hexagonal MgTa₃B₈ [P6/mmm], neutral Ta-site vacancy (site 2 of 2), supercell of 48 atoms by OFR2 -> near-Fermi-level density of states (DOS, window half-width ≈ 0.4 eV) 0.240 states/eV per atom
NbW3S5Te3 [P3m1], N substituting for S (site 3 of 5), 1 in 15 by r²SCAN+D3(BJ)-ATM+SOC (remark: doubtful) -> near-Fermi-level density of states (DOS, window half-width ≈ 0.4 eV) 0.359 states/eV per atom
RhPd3Te6 [R3], neutral H interstitial, 30-atom cell by HSE -> near-Fermi-level density of states (DOS, window half-width ≈ 0.4 eV) 0.426 states/eV per atom
tetragonal Ba₈La [I4/mmm], neutral Ba-site vacancy (next to 11 Ba and 1 La), supercell of 27 atoms by r²SCAN+SOC -> near-Fermi-level density of states (DOS, window half-width ≈ 0.4 eV) 1.827 states/eV per atom
Zr6RuS [P-1] by r²SCAN -> near-Fermi-level density of states (DOS, window half-width ≈ 0.4 eV) 0.677 states/eV per atom
tetragonal Zr₂CuAs₄ [P-4m2] by GGA-PBEsol -> near-Fermi-level density of states (DOS, window half-width ≈ 0.4 eV) 0.273 states/eV per atom
tetragonal Y₂RuAgC [P4/mmm], Zr at the Y position, 1 of 12 replaced by optB88-vdW -> near-Fermi-level density of states (DOS, window half-width ≈ 0.4 eV) 0.452 states/eV per atom
tetragonal LaFeIn₅ [P4/mmm], neutral H interstitial, supercell of 28 atoms by HSE (remark: not the ground state) -> near-Fermi-level density of states (DOS, window half-width ≈ 0.4 eV) 0.374 states/eV per atom, spin polarisation of the electronic states near the Fermi level -4.16 %, net spin magnetization integrated over the cell 9.256 μB, largest single-site spin moment (m_max) 2.884 μB
triclinic Sn₆Sb₂TeSe₃ [P-1] by GGA-PBEsol -> near-Fermi-level density of states (DOS, window half-width ≈ 0.4 eV) 0.488 states/eV per atom
orthorhombic Ag₄Au₄Sn [Imm2] by PBEsol+D3(BJ) -> near-Fermi-level density of states (DOS, window half-width ≈ 0.4 eV) 0.291 states/eV per atom
Sr3Ta2O7 [I4/mmm] by optPBE-vdW -> near-Fermi-level density of states (DOS, window half-width ≈ 0.4 eV) 0.222 states/eV per atom
orthorhombic NaAuGe [Imm2], Pd at the Au position, 1 of 8 replaced by r²SCAN+SOC -> near-Fermi-level density of states (DOS, window half-width ≈ 0.4 eV) 0.305 states/eV per atom
hexagonal ordered Hf₀.₅Zr₀.₅N [P-6m2], Pb at the Hf position, 1 of 9 replaced by r²SCAN -> near-Fermi-level density of states (DOS, window half-width ≈ 0.4 eV) 0.246 states/eV per atom
FePt3 [P4/mmm], Ga substituting for Pt (site 2 of 2), 1 in 24 by GGA-PBEsol -> near-Fermi-level density of states (DOS, window half-width ≈ 0.4 eV) 0.883 states/eV per atom, net spin magnetization integrated over the cell 0.092 μB, largest single-site spin moment (m_max) 3.295 μB
Ta3NbP4 [Pmm2] by GGA-PBEsol -> near-Fermi-level density of states (DOS, window half-width ≈ 0.4 eV) 0.183 states/eV per atom
trigonal Hf₅S₃Se₅Te₂ [P3m1], P at the Se position (site 2 of 5), 1 of 15 replaced by TM -> near-Fermi-level density of states (DOS, window half-width ≈ 0.4 eV) 0.168 states/eV per atom
monoclinic Ti₆O [C2/m], Bi at the Ti position, 1 of 24 replaced by GGA-PBEsol -> near-Fermi-level density of states (DOS, window half-width ≈ 0.4 eV) 0.968 states/eV per atom
hexagonal RuSn₈ [P-62m] by HSE -> near-Fermi-level density of states (DOS, window half-width ≈ 0.4 eV) 0.465 states/eV per atom
V5Al3 [C2/m], W substituting for V (next to 4 Al and 8 V), 1 in 20 by BEEF-vdW -> near-Fermi-level density of states (DOS, window half-width ≈ 0.4 eV) 0.879 states/eV per atom
BaAlGe [P-6m2] by GGA-PBEsol -> near-Fermi-level density of states (DOS, window half-width ≈ 0.4 eV) 0.525 states/eV per atom
rhombohedral LiSr₃IrO₆ [R-3c], Pd at the Ir position, 1 of 4 replaced by GGA-PBEsol -> near-Fermi-level density of states (DOS, window half-width ≈ 0.4 eV) 0.294 states/eV per atom, spin polarisation of the electronic states near the Fermi level -50.13 %, net spin magnetization integrated over the cell 6.999 μB, largest single-site spin moment (m_max) 1.045 μB
tetragonal NiAgAl₃ [I4mm], In at the Al position (next to 4 Ag and 8 Al), 1 of 15 replaced by HSE -> near-Fermi-level density of states (DOS, window half-width ≈ 0.4 eV) 0.322 states/eV per atom
La2Fe2Al2C [C2/m], K substituting for La, 1 in 8 by r²SCAN -> near-Fermi-level density of states (DOS, window half-width ≈ 0.4 eV) 0.706 states/eV per atom
tetragonal Pd₄Zn₂GaSn [P4/mmm], Ni at the Zn position (14-fold site), 1 of 8 replaced by GGA-PBEsol -> near-Fermi-level density of states (DOS, window half-width ≈ 0.4 eV) 0.423 states/eV per atom
tetragonal CrRh₂Co [I4/mmm], neutral antisite Rh on the Cr sublattice, supercell of 32 atoms by GGA-PBEsol (remark: doubtful) -> near-Fermi-level density of states (DOS, window half-width ≈ 0.4 eV) 1.249 states/eV per atom, spin polarisation of the electronic states near the Fermi level -21.67 %, net spin magnetization integrated over the cell 6.205 μB, largest single-site spin moment (m_max) 1.425 μB
tetragonal RuRhCoAl₃ [P4mm] by GGA-PBEsol -> near-Fermi-level density of states (DOS, window half-width ≈ 0.4 eV) 0.432 states/eV per atom
cubic HfWCr₄ [F-43m] by GGA-PBEsol -> near-Fermi-level density of states (DOS, window half-width ≈ 0.4 eV) 1.076 states/eV per atom
Zr2AuAl2 [C2/m], Ga substituting for Au, 1 in 6 by GGA-PBEsol -> near-Fermi-level density of states (DOS, window half-width ≈ 0.4 eV) 0.604 states/eV per atom
monoclinic Ta₂NbIn₂S₆ [C2], Te at the S position, 1 of 18 replaced by optB88-vdW -> near-Fermi-level density of states (DOS, window half-width ≈ 0.4 eV) 0.283 states/eV per atom
orthorhombic ordered Sr₂Al₂.₅Ga₀.₅ [Amm2] by AM05 -> near-Fermi-level density of states (DOS, window half-width ≈ 0.4 eV) 0.675 states/eV per atom
tetragonal Cu₉SbAs₂S₁₂ [I-42m], Ge at the As position, 1 of 4 replaced by r²SCAN+SOC -> near-Fermi-level density of states (DOS, window half-width ≈ 0.4 eV) 0.283 states/eV per atom
Ta3Si5C8 [P3m1], Nb substituting for Ta (site 1 of 3), 16.7% Nb by LDA -> near-Fermi-level density of states (DOS, window half-width ≈ 0.4 eV) 0.326 states/eV per atom